Simulation summary

At the SevenNet-l3i5 (machine-learned potential) level, Ba2HfPbO6 (P4/mmm) (remark: without LO-TO splitting) shows an ω_max(Γ) of 659 cm⁻¹.
At the optB88-vdW level, ordered FeS0.25Te0.75 (Pmm2) (+2% biaxial strain in the (100) plane, other dimensions held) (remark: doubtful) shows a near-Fermi-level density of states (DOS, window half-width ≈ 0.2 eV) of 0.766 states/eV per atom, a spin polarization around the Fermi energy of -9.52 % and a maximum spin magnetic moment on a single atom of 1.986 μB.
At the rSCAN level, InGaAlAs3 (P3m1) shows an average volume per atom of 24.6 A^3/atom.
According to PBE, CdP2 (Pna21) has a hole effective mass (harmonic mean over directions) of 0.549 m_0.